Simulation summary

Within PBEsol ΔSCF on r²SCAN+rVV10 geometries, a C atom (bonded to 3 H and C; one of 4 alike) of intact adsorbed Zr(NEtMe)4 on bare Si(100) slab with p(2×2) dimer buckling (θ = 0.42 nm⁻²) (remark: its lab check passed, but had no case like this; partly dissociated, with a bond stretched by over 18%) is found to have a C 1s core ionization energy (relative to the vacuum level of the surface with no adsorbate, calibrated using one experimental peak) of 290.27 eV.